First-principles data

Within rev-vdW-DF2, the band of the umbrella of CH3 bonded to C (one mode per cell) at the reacting site after the step (O)2Hf(NEtMe)2* + H2O → (O)2Hf(NEtMe)(OH)* + HNEtMe (earlier: Hf(NEtMe)4 binds at O-H and loses NEtMe as HNEtMe, then the grafted group loses NEtMe as HNEtMe to another O-H) on a-SiO₂ with 4.1 surface OH sites per nm² (A_cell = 1.5 nm²) (remark: not checked against measurements; one small patch, and a learned potential made the glass; the product may have lower forms) is found to have an infrared intensity (per cell, field normal to the surface) of 5.5 km/mol.